First-principles data

According to vdW-DF-C09, Sr substituting for Ba in Ba3Mg4Zn4 in I-42m (1 in 9) (remark: doubtful: it includes the strain energy of another functional's geometry) has a substitution energy of 0.0 eV. At the r2SCAN level, a (1 1 0) slab of Br6Cs2Tc in Fm-3m (3.7 Å slab) shows a work function of 5.4 eV. At the r2SCAN+D3(BJ)-ATM level, SeTi3 in Cmcm shows a formation energy of -0.7 eV per atom. According to HISS, a neutral Pt interstitial in Pt5B2 in P-1 (28-atom cell) has a DOS within ~0.4 eV of EF of 0.306 states/eV per atom. At the PBEsol level, Ag2SSe2Si in Cmc21 shows a formation energy of -0.3 eV per atom. According to r2SCAN, a (1 0 0) slab of Co2NiRh in I4/mmm (7.1 Å slab) has a work function of 4.7 eV. According to MS1, a neutral P vacancy (site 3 of 6) in Ga2AlP3 in Cm (36-atom cell, from the pure elements) (remark: doubtful: it includes the strain energy of another functional's geometry) has an E_form of 3.9 eV. According to MACE-MPA-0 (machine-learned potential), a substitutional arsenic impurity at the carbon site in CSi5 in P2/m (site fraction 1/4) has a substitution energy of -1.1 eV. According to r2SCAN, the (110) surface of Pd4Au4Bi in I4/mmm (12.3 Å film) has a computed Eg of 0.0 eV. At the PBEsol level, a substitutional vanadium impurity at the titanium site in orthorhombic calcium titanate in Pnma (site fraction 1/8) shows a total spin magnetic moment of the cell of 1 μB and a maximum spin magnetic moment on a single atom of 0.620 μB. At the PET-OMat-S (machine-learned potential) level, a neutral Te vacancy (site 3 of 4) in Hf3Zr2S6Te4 in P1 (30-atom cell, from the pure elements) (remark: doubtful: it includes the strain energy of another functional's geometry) shows an E_form of 2.0 eV. According to PBEsol, a (1 1 0) slab of AgAlLaY in P4mm (10.1 Å slab) has a DOS within ~0.2 eV of EF of 0.952 states/eV per atom. At the TM level, a substitutional lead impurity at the zinc site in wurtzite-derived N3PZn2 (site fraction 1/12) (remark: doubtful: it includes the strain energy of another functional's geometry) shows a substitution energy of 3.3 eV. At the r2SCAN+SOC level, La4AgZn2Al in R-3m shows a DOS within ~0.2 eV of EF of 0.945 states/eV per atom. According to PBEsol, Re substituting for Pd in MoSi2-type Ti2Pd in I4/mmm (1 in 9) has a substitution energy of 0.5 eV. At the PBEsol+D3(BJ) level, CdHgTe4Zn2 in Cm (remark: doubtful: it includes the strain energy of another functional's geometry) shows a formation energy of -0.1 eV per atom. According to optB88-vdW, O3ScV in Pnma has a maximum spin magnetic moment on a single atom of 1.762 μB. At the r2SCAN level, a substitutional hafnium impurity at the yttrium site in CoIn8Y2 in Cmmm (site fraction 1/6) shows a unit-cell parameter a of 6.427 Å, a lattice constant b of 6.445 Å, a c-axis lattice parameter of 12.01 Å, a ⟨d⟩ from the doped site to its 12 NNs of 3.179 Å and a change in average atomic volume of -1.325 %. At the PBEsol level, a neutral vacancy on the phosphorus sublattice in Cd2CsKP2 in P-3m1 (24-atom host supercell) (remark: doubtful) shows a total spin magnetic moment of the cell of 0.444 μB and a maximum spin magnetic moment on a single atom of 0.027 μB. According to r2SCAN, a substitutional aluminum impurity at the oxygen site in O6Ru2Sr in P-31m (doped with 5.56% aluminum) has a reflectance R at λ = 589 nm of 5.698 %, a refractive index n (λ = 589 nm) of 1.501, a k at 589 nm of 0.335, a refractive index n (λ = 193 nm) of 2.216 and a k at 193 nm of 1.185. According to PBEsol, a neutral vacancy on the lead sublattice (site 1 of 2) in MgPb3S4 in R-3m (32 atoms per supercell, pure elements as reference) has an E_form of 2.3 eV. According to mBEEF, CrCsSe2 in R3m has a maximum spin magnetic moment on a single atom of 3.277 μB. At the HSEsol level, a (1 0 0) slab of CoSi2Ti2 in P4/mbm (11.8 Å slab) shows a DOS within ~0.2 eV of EF of 0.298 states/eV per atom. At the r2SCAN+D3(BJ) level, Ga2In2S5Te in Cm shows an onset energy of strong light absorption (abs. coeff. 10/μm) of 2.800 eV, a reflectance R at λ = 589 nm of 25.06 %, a refractive index n (λ = 589 nm) of 2.999, a k at 589 nm of 0.119, a refractive index n (λ = 193 nm) of 2.284 and a k at 193 nm of 2.103. According to PBEsol, SbSeTe in P-1 has a nearest-neighbor distance averaged over all atoms of 2.703 Å and an average bond length from Se to its 3 closest atoms of 2.798 Å. According to GW (G0W0 from r2SCAN), GeSb2Sc2SnTe8 in Pm has a computed Eg of 0.7 eV. At the r2SCAN+rVV10 level, Cr substituting for Al in AlN in Fm-3m (1 in 27) shows a substitution energy of 1.4 eV. According to PBEsol, Nb6Mo5Al in Immm has a DOS within ~0.4 eV of EF of 0.646 states/eV per atom, an arithmetic mean of the Voigt and Reuss shear moduli of 79.95 GPa, a Hill Young's modulus EH of 213.5 GPa, a Poisson's ratio from the Hill-averaged bulk and shear moduli of 0.335, a longitudinal wave speed cL in a polycrystal of 5.984 km s⁻¹ and a transverse elastic wave velocity in the polycrystal of 2.979 km s⁻¹. At the HSE06 level, a (1 1 0) slab of AuGaZn2 in P4/mmm (4.9 Å slab) shows a DOS within ~0.2 eV of EF of 0.260 states/eV per atom. At the LDA level, the (100) surface of Na2MgSnSe4 in I-4 (10.3 Å film) (remark: doubtful: it includes the strain energy of another functional's geometry) shows a specific surface energy of 0.4 J/m2. At the r2SCAN level, a (11-20) slab of In3NiPd in P-3m1 (4.4 Å slab) shows a nearest-neighbor distance averaged over all atoms of 2.670 Å, a film thickness t from the outermost nuclear positions of 2.718 Å and a shortest nearest-neighbor distance of 2.575 Å. At the r2SCAN level, a substitutional indium impurity at the vanadium site in CsCl-type RuV (site fraction 1/16) shows a unit-cell parameter a of 3.001 Å, a ⟨d⟩ from the doped site to its 8 NNs of 2.697 Å and a change in average atomic volume of 1.527 %.